DFT results

C6H4BCl3N2Se (space group C2/m, monoclinic) was studied in PBEsol+D3(BJ) (remark: doubtful: it includes the strain energy of another functional's geometry), where its ΔE_f equals -0.2 eV/atom. Within EAM (force field), AlCuZr (space group Imma, orthorhombic) is found to have an average volume per atom of 16 A^3/atom.